Simulation summary

Compound  Space group  Theory  Result  experimental value
MnLiAs  P4/nmm  r²SCAN  density 4.17 g/cm^3; cohesion energy 3.27 eV atom⁻¹  density = 4.02 g/cm³ (LiMnP type, measured density)
BiI3  Cmcm  r2SCAN+D4  heat of formation -0.4 eV atom⁻¹  BiI3 (trigonal, D0_5 type, R-3): formation enthalpy = -150.6 kJ/mol (298.15 K)
Zn3Pt4PdMg2  P4mm  r²SCAN  mean atomic volume 15 Å^3/atom  -
InAg2Ho  Fm-3m  r²SCAN  heat of formation -0.4 eV atom⁻¹  -